First-principles data

RPBE//rev-vdW-DF2 predicts that the CH3CH(CH3)OH* → CH3CH(CH2)OH* + H* step on an Ru(0001) slab with 1.9 chd per nm² already adsorbed (1.59 nm² cell, chd: 1,3-cyclohexadiene) (remark: the reactant is unbound in this method, so this means little) has a forward activation barrier from the adsorbed reactant of 1.08 eV.
rev-vdW-DF2 gives the reaction Ir(EtCp)(chd)* → Ir(EtCp)* + chd* on Ir(211) precovered with 7.7 CO per nm² (1.82 nm² cell, chd: 1,3-cyclohexadiene) (remark: this method missed its lab check on clean surfaces' barriers; an adsorbate's ring lies on the surface, and has nearly left its metal; the barrier may be far too high, as the path may not begin at the reactant's lowest pose; the saddle has no imaginary mode on a rigid slab) a forward activation barrier from the adsorbed reactant of 1.61 eV.
rev-vdW-DF2 gives the reaction MoH2Cp2* → MoH2(cyclo[CCHCHCHCH])(Cp)* + H* on Mo(110) precovered with 4.6 NH per nm² (cell cross-section 1.75 nm^2) (remark: this method missed its lab check on clean surfaces' barriers; an adsorbate's ring lies on the surface, and has nearly left its metal; the barrier may be too high, as the path starts above the reactants' lowest state) a forward activation barrier from the adsorbed reactant of 1.24 eV.
r2SCAN+rVV10//rev-vdW-DF2 predicts that the reaction Ni(EtCp)2* → Ni(EtCp)* + (EtCp)* on Al/Ni-terminated NiAl(110) precovered with 4.9 C2H5 per nm² (1.64 nm² cell) (remark: the same calculation in rev-vdW-DF2 missed its lab check on clean surfaces' barriers; only an estimate, as no saddle converged) has a forward activation barrier from the adsorbed reactant of 1.76 eV and an apparent activation barrier, referenced to the gas-phase reactant of 0.97 eV.
rev-vdW-DF2 predicts that the reaction SiHOC(CH3)(CHC(CH3)(O))* → acac* + SiH* on Rh(100) (acac: acetylacetonate) (remark: this method missed its lab check; the barrier may be too low, as DFT didn't follow the whole path) has a forward activation barrier from the adsorbed reactant of 0.34 eV.
optB88-vdW//rev-vdW-DF2 predicts that the reaction Ti(CH3)2Cp2* → Ti(CH3)2(Cp)* + (Cp)* on Si-terminated C54-TiSi2(111) precovered with 8.8 Cl per nm² (cell cross-section 1.82 nm^2) (remark: the same calculation in rev-vdW-DF2 missed its lab check on clean surfaces' barriers; the surface itself rearranges; the layer rearranges into a lower form than its reference; the barrier may be far too high, as the path may not begin at the reactant's lowest pose; counts from the reactant's rearranged layer; the top may be too high, as its layer is in a higher form than the reactant's; may include a further rebuilding of the surface; a lower path may have been missed; only an estimate, as no saddle converged) has a forward activation barrier from the adsorbed reactant of 2.11 eV.
RPBE//rev-vdW-DF2 predicts that the decomposition of Al(C2H5)2(Cp)* into Al(C2H5)2* and (Cp)* on Al/Ru-terminated RuAl(110) (remark: an adsorbate's ring lies on the surface, and has nearly left its metal) has a forward activation barrier from the adsorbed reactant of 0.09 eV.
r2SCAN+rVV10//rev-vdW-DF2 gives the elementary step CH2CHNCCH2* → CH2CNCCH2* + H* at the Co/Si-terminated (110) surface of CoSi2 (remark: the same calculation in rev-vdW-DF2 missed its lab check; the surface itself rearranges) a forward activation barrier from the adsorbed reactant of 0.80 eV.
optB88-vdW//rev-vdW-DF2 predicts that Al(CH3)3* → Al(CH3)2* + CH3* on Br-precovered (7.7 nm⁻²) Al/Sc-terminated Al3Sc(111) (cell cross-section 1.16 nm^2) (remark: the same calculation in rev-vdW-DF2 missed its lab check on clean surfaces' barriers) has a forward activation barrier from the adsorbed reactant of 1.81 eV and an apparent activation barrier, referenced to the gas-phase reactant of 1.21 eV.
rev-vdW-DF2 predicts that the reaction Hf(N(CH3)2)3Cp(NH)* → Hf(N(CH3)2)3(Cp)* + NH* on Hf/N-terminated HfN(100) (remark: this method missed its lab check; a much lower path may exist) has a forward activation barrier from the adsorbed reactant of 3.20 eV.
RPBE//rev-vdW-DF2 gives the splitting of adsorbed SiF2CH3 into adsorbed SiFCH3 and one fluorine adatom on the silicon-terminated (210) face of HfSi (axis lengths b < c < a) a forward activation barrier from the adsorbed reactant of 0.19 eV.
RPBE//rev-vdW-DF2 gives the reaction SiI3CH3* → SiI2CH3* + I* on Si/Ti-terminated Ti5Si3(0001) (remark: the program warned about an electronic state; it probably has a faster way to split; DFT didn't follow the whole path) a forward activation barrier from the adsorbed reactant of 0.21 eV and an apparent activation barrier, referenced to the gas-phase reactant of -0.15 eV.